First-principles data

[r2SCAN+SOC] Mg₆Ag₂Ga intermetallic (space group P3̄m1), neutral missing Mg atom (next to 3 Ag, 1 Ga and 10 Mg), 36 atoms per supercell: D(E) averaged from about 0.4 eV below to about 0.4 eV above EF = 0.289 states/eV per atom
[HSE06] francium potassium cadmium fluoride Fr₂KCdF₆ (space group I4/m), F-site Br (site 1 of 2), on 1 of 18 sublattice sites (remark: doubtful: the average over energy may be far from the value at the Fermi level itself, and can even change the other way): D(E) averaged from about 0.4 eV below to about 0.4 eV above EF = 0.547 states/eV per atom
[HSE06] TiRh₄Zn₂Al intermetallic (space group P4/mmm), Ti-site vanadium, on 1 of 4 sublattice sites: D(E) averaged from about 0.4 eV below to about 0.4 eV above EF = 0.180 states/eV per atom
[PBEsol] Ir₅Co intermetallic (space group P2/m): D(E) averaged from about 0.4 eV below to about 0.4 eV above EF = 1.156 states/eV per atom